First-principles data

When ScCr2Co in R3m is calculated with r2SCAN, the net magnetic moment is 0.1 μB/atom.

We ran r²SCAN+rVV10 on Ag4MnO3S in P1, no. 1 and found that its density is 7.11 g/cm³, its energy above competing phases is 55 meV/atom, its cohesive energy is 3.99 eV/atom and its states at Fermi level is 0.13 per eV per atom.